Formula & System & Method & Remark & Ea relative to separately adsorbed reactants [eV] \\
\hline
reaction IrCl(CO)3* + Si* → Ir(CO)3* + SiCl* on Si-terminated IrSi(011) (axes b < a < c) & - & r²SCAN+rVV10//rev-vdW-DF2 & the same calculation in rev-vdW-DF2 missed its lab check & 0.90 \\
the reaction Ru(Cp)* + O* → Ru(cyclo[CCHCHCHCH])* + OH* on Ru(10-15) & - & r²SCAN+rVV10//rev-vdW-DF2 & the same calculation in rev-vdW-DF2 missed its lab check; the barrier may be far too high, as the path may not begin at the reactant's lowest pose & 1.58 \\
the reaction CH3NC(CH3)NCH* + O* → CH3NC(CH3)NC* + OH* on Cu(111) & - & optB88-vdW//rev-vdW-DF2 & the same calculation in rev-vdW-DF2 missed its lab check & 0.80 \\
CH(a) + O(a) → OH(a) + C(a) step at the cobalt (0001) surface & - & RPBE//rev-vdW-DF2 & - & 1.72 \\
the reaction NH3* + F* → NH2* + HF* on Si-terminated hexagonal MoSi2(10-11) & - & r²SCAN+rVV10//rev-vdW-DF2 & the same calculation in rev-vdW-DF2 missed its lab check & 1.36 \\
reaction MoCp(CO)2(NO)* + H* → Mo(CO)2(NO)* + CpH* on Mo(110) & - & rev-vdW-DF2 & this method missed its lab check; only an estimate, as no saddle converged & 3.36 \\
conversion of adsorbed NH3 and adsorbed chlorine into adsorbed NH2 and adsorbed HCl on Al/Rh-terminated RhAl(110) & - & RPBE//rev-vdW-DF2 & only an estimate, as no saddle converged & 1.56 \\
Ir(CH2CHCHCH2)* + O* -> Ir* + CH2CHCHCH2O* on iridium(211) & - & rev-vdW-DF2 & this method missed its lab check; the saddle is only one stage's, and another may be higher; a much lower path may exist; DFT didn't follow the whole path & 2.84 \\
conversion of adsorbed AlH(CH3)2I and adsorbed TiI3 into adsorbed Al(CH3)2I and adsorbed TiHI3 on Al-terminated Al3Ti(110) & - & optB88-vdW//rev-vdW-DF2 & the same calculation in rev-vdW-DF2 missed its lab check; a bond is so stretched that an adsorbate may be little more than its pieces; the saddle is only one stage's, and another may be higher; the barrier may be far too high, as the path may not begin at the reactant's lowest pose; DFT didn't follow the whole path & 0.37 \\
reaction Al(CH3CH(CH2)CH3)3Cl* + Ni(tmeda)Cl* → Ni(CH3CH(CH2)CH3)(tmeda)Cl* + Al(CH3CH(CH2)CH3)2Cl* on Al/Ni-terminated NiAl(110) & tmeda: tetramethylethylenediamine & optB88-vdW//rev-vdW-DF2 & the same calculation in rev-vdW-DF2 missed its lab check; only an estimate, as no saddle converged; further bonds break past the saddle & 2.16 \\
the reaction RhCl(CO)2* + Al* → Rh(CO)2* + AlCl* on Rh(211) & - & RPBE//rev-vdW-DF2 & a lower path, on which other bonds change too, may exist & 0.14 \\
elementary step Si2H6(ads) + I(ads) → SiH3SiH2(ads) + HI(ads) on the Si-terminated (10-12) surface of TaSi2 & - & optB88-vdW//rev-vdW-DF2 & the same calculation in rev-vdW-DF2 missed its lab check; an adsorbate has partly split; the surface itself rearranges; the top lies below the separated reactants or products & 1.28 \\
reaction Ti(N(CH3)2)2Cl* + Al(CH3)2Cl2* → Ti(N(CH3)2)2(CH3)Cl* + Al(CH3)Cl2* on Al-terminated γ-TiAl(110) & - & RPBE//rev-vdW-DF2 & may include the slab's own magnetism; the program warned about an electronic state; close to its periodic image, so may depend on the cell's size; only an estimate, as no saddle converged & 1.83 \\
Al(CH3) + H → Al + CH4 (all species adsorbed on Al-terminated Al3Ta(110)) & - & r²SCAN+rVV10//rev-vdW-DF2 & the same calculation in rev-vdW-DF2 missed its lab check; a lower minimum lies just before the saddle & 1.49 \\
formation of OH* and N* from NH* and O* on the Ni-terminated (100) facet of delta-Ni2Si (axis convention b < a < c) & - & r²SCAN+rVV10//rev-vdW-DF2 & the same calculation in rev-vdW-DF2 missed its lab check & 0.74 \\
H2O* + O* → 2 OH* on the W(110) surface & - & optB88-vdW//rev-vdW-DF2 & the same calculation in rev-vdW-DF2 missed its lab check; a lower minimum lies just before the saddle & 0.39 \\
Langmuir–Hinshelwood reaction between Al(N(CH3)2)2* and CoCl2* yielding Al(N(CH3)2)2Cl* and CoCl* on the Al/Co-terminated CoAl(110) slab & - & rev-vdW-DF2 & this method missed its lab check; a lower minimum lies just before the saddle & 0.50 \\
reaction Sc(MeCp)* + H* → Sc* + MeCpH* on Al/Sc-terminated Al3Sc(111) & MeCpH: 1-methylcyclopentadiene & RPBE//rev-vdW-DF2 & only an estimate, as no saddle converged & 3.07 \\
adsorbed MoI4 + adsorbed Si → adsorbed MoI3 + adsorbed SiI on Si-terminated Mo5Si3(110) & - & rev-vdW-DF2 & this method missed its lab check & 0.51 \\
elementary step Si2H6(ads) + F(ads) → SiH3SiH2(ads) + HF(ads) on the Si-terminated (10-12) surface of NbSi2 & - & r²SCAN+rVV10//rev-vdW-DF2 & the same calculation in rev-vdW-DF2 missed its lab check & 1.66 \\
reaction H2* + Cl* → HCl* + H* on Si/Ti-terminated C54-TiSi2(131) (axes a < b < c) & - & RPBE//rev-vdW-DF2 & freeing the products takes more than this barrier; a reactant or product has no intact minimum & 1.58 \\
reaction Ti(N(CH3)2)4* + H* → Ti(N(CH3)2)3* + HN(CH3)2* on Si-terminated TiSi(210) (axes b < c < a) & - & RPBE//rev-vdW-DF2 & - & 0.51 \\
MoONCl* + H* → MoON* + HCl* on the Mo/N-terminated β-Mo2N(001) surface & - & optB88-vdW//rev-vdW-DF2 & the same calculation in rev-vdW-DF2 missed its lab check; only an estimate, as no saddle converged & 2.54 \\
the reaction RuF* + H* → Ru* + HF* on Ru/Si-terminated CsCl-type RuSi(110) & - & optB88-vdW//rev-vdW-DF2 & the same calculation in rev-vdW-DF2 missed its lab check; the saddle is only one stage's, and another may be higher; DFT didn't follow the whole path & 1.03 \\
MoF(ads) + H(ads) → Mo(ads) + HF(ads) on Si-terminated Mo3Si(110) & - & r²SCAN+rVV10//rev-vdW-DF2 & the same calculation in rev-vdW-DF2 missed its lab check; the saddle is only one stage's, and another may be higher; DFT didn't follow the whole path; the top lies below the separated reactants or products & 1.57 \\
Al(CH3)2Cl* + IrF6* -> Al(CH3)2ClF* + IrF5* on Al/Ir-terminated IrAl (110) & - & rev-vdW-DF2 & this method missed its lab check; the surface itself rearranges; further bonds break past the saddle & 0.28 \\